According to GGA-PBEsol, NiAs-type SnCu in P63/mmc has a unit cell dimension a of 4.125 Å, a unit cell dimension c of 4.972 Å, a ρ of 8.262 g/cm3, a mean distance to the closest neighbouring atom of 2.586 Å, a min. Sn–1NN distance of 2.686 Å and a d_max from Sn to its first coordination shell of 2.686 Å. As measured, it has a = 4.198, c = 5.096 Å (NiAs type, 298 K).

According to PET-OMat-S (machine-learned potential), VNbCN in R3m has a volume of 10.2 Å^3/atom.

According to GGA-PBEsol, CaLa2FeO6 in R-3 has a highest spin moment of any atom of 1.718 μB.

At the GGA-PBE level, lithium molybdenum sulfide (LiMo3S6) in P-3m1 shows a calculated energy gap of 0.00 eV.